Q: What does HSE06 hybrid DFT give for Rh5Ni(1 1 0) (P4/mmm) (5.7-Å-thick slab) (remark: doubtful)?
A: The electronic density of states near the Fermi level (within about 0.2 eV) is 1.004 states/eV per atom.

Task: estimate the N12 result for Ba2IrCuS4O2 (C2/m) (remark: doubtful: it includes the strain energy of another functional's geometry).
Answer: energy of mixing ΔE_mix (reference states: Ba2IrCuO6 and Ba2IrCuS6, both in space group I4/m) 46.82 meV per atom

Q: What does r2SCAN meta-GGA give for Zr6PdSe2 (P-62m)?
A: The E_form is -0.82 eV/atom.

Q: What does HISS give for Ga6P5Sb(0 1 0) (Cm) (5.9-Å-thick slab)?
A: The calculated Eg (direct) is 0.625 eV.

Task: estimate the GGA-PBEsol result for BaPtGa(0 0 1) (P213) (3.4-Å-thick slab).
Answer: γ_surf 0.85 J/m²

Q: What does PBE0 give for a neutral Mn vacancy in Mg3MnN3 (Cmcm) (28-atom cell) (remark: doubtful)?
A: The calculated width of the largest electronic gap close to EF is 2.293 eV.

Q: What does DFT-LDA give for gallium incorporated on the silicon sublattice (Ga_Si) (site 3 of 4) in silica (P21/c) (substituted fraction x = 1/16) (remark: doubtful: it includes the strain energy of another functional's geometry)?
A: The substitution energy E_sub is 5.93 eV.

Task: estimate the HSE06 hybrid DFT result for the (10-10) surface of TiCoGe (P63mc) (10.3 Å film).
Answer: work function Φ 4.75 eV

Q: What does GGA-PBEsol give for VCu2 (I4/mmm)?
A: The bulk modulus is 181 GPa.

Task: estimate the DFT-LDA result for Ga3Al2P5(1 0 0) (C2) (17.2-Å-thick slab).
Answer: ionization energy 4.98 eV

Q: What does r2SCAN meta-GGA give for WAu3 (Fm-3m)?
A: The electronic density of states near the Fermi level (within about 0.4 eV) is 0.977 states/eV per atom.

Task: estimate the r2SCAN meta-GGA result for Ta4SnC2As (P-6m2).
Answer: a 3.298 Å and unit cell dimension c 12.69 Å

Q: What does r2SCAN meta-GGA give for lead incorporated on the tin sublattice (Pb_Sn) in CrSnO2 (P63/mmc) (substituted fraction x = 1/8)?
A: The substitution energy E_sub is 0.27 eV.

Q: What does MVS give for FeCuO (P4/nmm) (remark: not the ground state)?
A: The electronic density of states near the Fermi level (within about 0.2 eV) is 0.621 states/eV per atom, the spin polarization near EF is -81.68 % and the maximum local spin moment is 3.685 μ_B.

Q: What does GGA-PBEsol give for the (10-10) surface of BaRhPt2Ga4 (R-3m) (4.9 Å film)?
A: The γ_surf is 1.20 J/m².

Task: estimate the HSE06 hybrid DFT result for Li2BrI(0 1 0) (Cm) (8.6-Å-thick slab).
Answer: mean nearest-neighbour distance 2.527 Å, slab thickness between the outermost nuclei 7.000 Å and shortest interatomic distance 2.424 Å